Computed values

Within DFT-r2SCAN, the (100) surface of SrLa3O4Se3 (Amm2) (ending in half a plane of SrOSe over La) is found to have a tensile surface stress averaged over directions of 0.9 N/m.
The (101) surface of Ca5Ag3 (I4/mcm) (ending in Ca over Ca and Ag and, on the other side, ending in Ca over Ag) was studied in DFT-r2SCAN, where its mean surface energy equals 0.67 J/m² and its mean tensile surface stress averaged over directions equals 0.6 N/m.
The Mg–V exchange defect in brannerite-type MgV2O6 (C2/m, no. 12) (charge: 0) was studied in DFT-r2SCAN (remark: ends as another defect, in which an exchanged atom lies far from the site that it was given), where its energy to exchange two nearby atoms equals 2.34 eV.
Within DFT-HSE06, the (110) monoclinic La2Zr2O7 surface (C2/m, no. 12) (outermost layer O, subsurface O and La, from the bulk band edges) is found to have an electron affinity of 1.76 eV.
Within DFT-r2SCAN, the (001) orthorhombic NbNiGe surface (Pnma, no. 62) (outermost layer Ni, subsurface Ge) is found to have a surface energy of 2.37 J/m².
The O vacancy in triclinic HfZr3O8 (P1, no. 1) (1a position with (x, y, z) = (0.34, 0.36, 0.4)) was studied in DD-RSH-CAM (remark: further charges may be stable), where its zero phonon line (hole capture at charge +1) equals 4.23 eV, its relaxation energy (hole capture at charge +1) equals 1.05 eV, its mean phonon energy (hole capture at charge +1) equals 54 meV, its lower bound on the Huang Rhys factor (hole capture at charge +1) equals 19.3, its classical barrier to nonradiative capture (hole capture at charge +1) equals 2.40 eV and its emission peak if radiative (hole capture at charge +1) equals 3.18 eV.
Within DFT-r2SCAN, a randomly substituted solid solution of Cu2VAsO7 (C2/c, no. 15) is found to have a formation energy of -1.50 eV per atom.
The (100) surface of TiRhIrZn (F-43m) (ending in half a plane of RhIr over TiZn) was studied in DFT-r2SCAN, where its surface energy equals 2.72 J/m².
Within DFT-r2SCAN, the (100) cubic CuMnCr4Se8 surface (F-43m, no. 216) (outermost layer Cu, subsurface 2 Se) is found to have a work function of 5.45 eV.
A Cu-on-Hg antisite in wurtzite-stannite Cu2HgGeS4 (Pmn21, no. 31) was studied in r2SCAN with HSE06 band edges, where its transition level above valence band (0/-1) equals 0.05 eV and its transition level below conduction band (0/-1) equals 1.13 eV.
Within DFT-HSE06, a random alloy of Zr0.852Te0.148Se2 (P-3m1) is found to have a least direct gap at the points calculated of 1.91 eV and a computed gap bowing of 0.15 eV.
Nd on In's site in CuInGeSe4 (I-4) was studied in r2SCAN+rVV10 with HSE06 band edges, where its zero phonon line (hole capture at charge -2) equals 1.36 eV, its relaxation energy (hole capture at charge -2) equals 0.38 eV, its mean phonon energy (hole capture at charge -2) equals 14 meV, its lower bound on the Huang Rhys factor (hole capture at charge -2) equals 26.2, its classical barrier to nonradiative capture (hole capture at charge -2) equals 0.65 eV and its emission peak if radiative (hole capture at charge -2) equals 0.99 eV.
Within r2SCAN+rVV10, the (010) orthorhombic SnO surface (Pca21, no. 29) (outermost layer Sn, subsurface O) is found to have a surface energy of 0.20 J/m².
the (001) monoclinic Ba2B2O5 surface (P21/c, no. 14) (outermost layer half a plane of O, subsurface BO, B, BaO2, Ba, O, O, Ba, BaO2, B, BO, 2 O and BO, from the bulk band edges) was studied in DFT-r2SCAN, where its electron affinity equals 0.62 eV.
Within DFT-r2SCAN, the (001) tetragonal Y5Al surface (P4/mmm, no. 123) (outermost layer Y, subsurface Y and Y and, on the other side, outermost layer Y, subsurface Al) is found to have a mean surface energy of 0.94 J/m² and a mean tensile surface stress averaged over directions of 1.1 N/m.
the (0001) rhombohedral Ba2La2ZnW2O12 surface (R-3, no. 148) (outermost layer Ba, subsurface 3 O) was studied in DFT-r2SCAN, where its tensile surface stress averaged over directions equals -0.1 N/m.
Within r2SCAN+U, the (0001) trigonal BaCaFe4O8 surface (P-31m, no. 162) (outermost layer half a plane of Ca, subsurface 3 O) is found to have a filled surface states above valence top of 0.15 eV, an empty surface states below conduction bottom of 0.32 eV and a tensile surface stress averaged over directions of -1.0 N/m.
the (011) orthorhombic Ca2RhPtZn surface (Imm2, no. 44) (outermost layer Pt, subsurface Ca) was studied in DFT-r2SCAN, where its work function equals 2.99 eV.
The Bi self-interstitial in guanajuatite (Bi2Se3) (growth conditions most conducive to defect formation) was studied in r2SCAN+rVV10 with HSE06 band edges, where its formation energy with Fermi level in mid gap equals 1.26 eV.
Within r2SCAN with HSE06 band edges, Zr on Lu's site in Lu3Al5O12 (Ia-3d) is found to have an emission width at 300 K (hole capture at charge 0) of 0.67 eV.
The (0001) surface of TiP-type ZrAs (P63/mmc) (ending in half a plane of As over Zr) was studied in DFT-r2SCAN, where its surface energy equals 1.85 J/m².
Within r2SCAN with HSE06 band edges, a Si-on-P antisite in monoclinic KSi2P3 (C2/c, no. 15) (8f site, fractional coordinates 0.13, 0.19, 0.32) is found to have a transition level above valence band (+1/0) of 0.33 eV, a transition level below conduction band (+1/0) of 1.36 eV, a transition level above valence band (0/-1) of 1.03 eV and a transition level below conduction band (0/-1) of 0.65 eV.
Tl vacancy in TlBiTe2 (R-3m) was studied in r2SCAN+rVV10 with HSE06 band edges, where its transition level above valence band (0/-1) equals 0.00 eV and its transition level below conduction band (0/-1) equals 0.67 eV.
Within r2SCAN+rVV10 with HSE06 band edges, H at an interstitial site in monoclinic SbPO4 (P21/m, no. 11) (growth conditions most conducive to defect formation) is found to have a formation energy with Fermi level in mid gap of 1.39 eV.